DFT results

| Formula | Symmetry | System | Method | Remark | Electron band mass [m_e] | lab value |
|---|---|---|---|---|---|---|
| AlNbC2 | P63mc | - | r²SCAN | - | 0.36 | - |
| Pb2CdTe3 | P-3m1, #164 | - | GGA-PBE | doubtful: the gap is so narrow that the bands may be inverted | 0.17 | - |
| Mg5Zn2Se7 | Immm | - | vdW-DF-cx | - | 0.38 | - |
| Ti2HfPb3O9 | P-3m1, #164 | - | mBJ | - | 0.93 | - |
| In3BN4 | Cmc21 | - | LDA | - | 0.10 | - |
| ScCuCl2Br2 | Cm, #8 | - | LDA | doubtful | 1.09 | - |
| NbCl2Br2 | Cm, #8 | - | PBE+D3(BJ) | - | 1.69 | - |
| TiSiO4 | Pmn21 | - | r²SCAN | - | 1.24 | - |
| ordered Mg0.75Zn0.25Te0.875Se0.125 | Imm2, #44 | - | TPSS | - | 0.29 | - |
| hexagonal GeO2 | - | -0.75% equibiaxial strain in (11-20) | GGA-PBE | - | 0.42 | - |
| ordered ZnS0.8Se0.2 | I-4m2, #119 | +2.4% equibiaxial strain in (001) | optB88-vdW | - | 0.15 | - |
| SiO2 | C2, #5 | -2% uniaxial strain parallel to [010] | PBE+D3(BJ) | - | 0.58 | SiO2 (amorphous): electron mass = 0.5 m_e (film, tunnelling effective mass, thermally grown thin oxide, Fowler-Nordheim tunnelling) |
| ZrGeO4 | Cmmm, #65 | - | revPBE | - | 0.32 | - |
| ordered ZnS0.6Se0.4 | R3m, #160 | -2.4% uniaxial strain parallel to [1-100] | LDA | - | 0.14 | - |
| SnGe4SeTe4 | Cm | -3% biaxial strain in the (100) plane | r2SCAN+rVV10 | - | 0.19 | - |
| AlGaMgSe4 | I-4, #82 | - | LDA | - | 0.18 | - |
| Zr2SnBaO6 | Pmm2, #25 | +0.5% equibiaxial strain in (001) | r²SCAN | - | 0.87 | - |
| Ba3Pb3Ta4S16 | C2/m | - | GGA-PBEsol | - | 0.91 | - |
| PbSnPAs | R3m | - | revPBE+D3(BJ) | - | 0.37 | - |
| ordered Hf0.25Zr0.75O2 | I-42m, #121 | P = 12 GPa | rVV10 | - | 0.78 | - |
| ordered Ge0.75Si0.25O2 | P2, #3 | -1% equibiaxial strain in (001) | GLLB-SC | - | 0.32 | - |
| Li2HgSiTe4 | I-42m | - | PBE+D3 | doubtful | 0.12 | - |
| KCO2 | Pbam, #55 | - | GGA-PBEsol | - | 1.42 | - |
| cubic BaTiO3 | Pm-3m | -1% uniaxial strain along [111] | GGA-PBEsol | - | 0.56 | unstrained BaTiO3 (P4mm): electron mass = 6.5 m_e |